First-principles data

1. MgZnO2 [R-3m], neutral H interstitial, 28-atom cell, from the pure elements: DFT (PBEsol) formation energy 2.69 eV
2. L10 NiFe [P4/mmm], neutral Ni vacancy, 32-atom cell, Fe-rich: MACE-MPA-0 (machine-learned potential) formation energy 1.84 eV